{"compound": "Ga₃AlO₆", "space_group": "Cm", "system": "neutral Ga vacancy (V_{Ga}) (site 3 of 3), 30-site supercell", "method": "r2SCAN+D3(BJ)-ATM", "net spin moment of the cell [μB]": 3, "largest spin moment on one atom [μB]": 0.736}